Computed values

O5ScSr4 in R-3m, no. 166 / r²SCAN / theoretical energy gap 0.0 eV
Al2VO4 in Cmcm / r2SCAN+U / mass density 4.17 g/cm3 / formation energy with respect to competing phases 50 meV per atom
cubic Li3Sb / r²SCAN / compression modulus 34 GPa
IrMgO4 in Pnc2, no. 30 / r²SCAN / mass density 7.28 g/cm3 / formation energy with respect to competing phases 53 meV per atom / cohesive energy of the solid 4.82 eV/atom
Mn3O6Te in R3, no. 146 / r2SCAN+U / compression modulus 147 GPa
VRh2Ir in Cmcm / r²SCAN / V/N 14 Å^3/atom
Cu2O6W in P1, no. 1 / r²SCAN / theoretical energy gap 0.2 eV
Ba2GaSe3 in C2/c, no. 15 / r²SCAN / mass density 4.89 g/cm3 / formation energy with respect to competing phases 38 meV per atom / cohesive energy of the solid 4.20 eV/atom
InMoO in P-42_1m, no. 113 / r²SCAN / V/N 18 Å^3/atom
Cs3SiTe3 in C2/m, no. 12 / r²SCAN / V/N 47 Å^3/atom
O3Sc2 in Immm, no. 71 / r²SCAN / heat of formation -3.8 eV/atom; vs lab value: O3Sc2 (Ia-3): formation enthalpy -1906.7 kJ/mol (298 K)
Al3Mn4NiTi2 in R-3m, no. 166, double counting: fixed, bands: r2scan, kelvin: 600 / r2SCAN+DMFT at 600 K with a fixed double counting, paramagnetic / paramagnetic DMFT band gap 0.0 eV / maximum persistent local moment μ_loc (one Cartesian component, paramagnetic DMFT) 1.03 μB / largest unscreened (instantaneous) local moment along one axis within DMFT 2.10 μB
Cu3FeLaO12Tc3 in R-3, no. 148 / r2SCAN+U / shear modulus G 100 GPa / modulus of elasticity 260 GPa
Sr3Nb2CS4 in P2/m / r²SCAN / mass density 4.31 g/cm3 / formation energy with respect to competing phases 92 meV per atom / cohesive energy of the solid 5.54 eV/atom / electronic DOS g(E_F) 0.17 per eV per atom
BiCaFeO4 in Pca2_1, no. 29 / r2SCAN+U / V/N 14 Å^3/atom
KMoNaO6V in P4/nmm, no. 129 / r²SCAN / heat of formation -2.3 eV/atom
C14 Mn2Ti, double counting: fixed, bands: pbesol, kelvin: 600 / PBEsol+DMFT at 600 K with a fixed double counting / magnetic-ion share of the DMFT DOS at the gap edge where that share is smaller (0 if gapless or if a wide band sets the gap) 0.00 % / DMFT average long-lived local moment per Mn atom 0.90 μB
AlCo2Ga2 in P-3m1, no. 164 / r²SCAN / mass density 7.05 g/cm3 / formation energy with respect to competing phases 112 meV per atom / cohesive energy of the solid 3.97 eV/atom / electronic DOS g(E_F) 0.69 per eV per atom
Ni4Pd11ZnSe2 in Pmmm / r²SCAN / mass density 10.10 g/cm3 / formation energy with respect to competing phases 111 meV per atom / cohesive energy of the solid 3.98 eV/atom / electronic DOS g(E_F) 0.73 per eV per atom
Ca2La4N6Ni3 in I4mm, no. 107 / PBEsol+DMFT at 600 K with a fixed double counting, paramagnetic / DMFT mass renormalization 1.92 / electronic specific heat coefficient γ per formula unit from dynamical mean-field theory 46.2 mJ/(mol K²) / maximum persistent local moment μ_loc (one Cartesian component, paramagnetic DMFT) 0.52 μB
AgGeSb2 in I-42d, no. 122 / r2SCAN+rVV10 / heat of formation 0.2 eV/atom
CuO3Si in Pnma, no. 62 / r2SCAN+U+rVV10 / maximum altermagnetic spin splitting 0.19 eV / avg. altermagnetic splitting ΔE_avg 0.024 eV / energy of the lowest non-altermagnetic order relative to the lowest altermagnetic order 1.6 meV per magnetic atom
Ca2BN2H in Pnma / r²SCAN / magnetization M 0.0 Bohr magnetons per atom
FeLiMnO3 in Cm, no. 8 / r2SCAN+U / heat of formation -1.9 eV/atom
AlMn2O2Ru2Zr7 in Imm2, no. 44 / r²SCAN / V/N 16 Å^3/atom
F4NaO3SV in P2_1/m, no. 11 / r2SCAN+U / compression modulus 16 GPa
La2In3N5 in Cm / r²SCAN / V/N 17 Å^3/atom
O7RuV2 in P2_1/c, no. 14 / r2SCAN+rVV10 / mass density 5.14 g/cm3 / formation energy with respect to competing phases 17 meV per atom / cohesive energy of the solid 5.75 eV/atom
L12 Co3Pd / r²SCAN / magnetization M 1.5 Bohr magnetons per atom
GaNO6Zn2 in P-62m, no. 189 / r2SCAN+rVV10 / V/N 15 Å^3/atom
Cr4Sb2P3 in Pmn21 / r2SCAN+rVV10 / heat of formation -0.4 eV/atom
Hf2NPS in P2_1/m, no. 11 / r2SCAN+rVV10 / magnetization M 0.0 Bohr magnetons per atom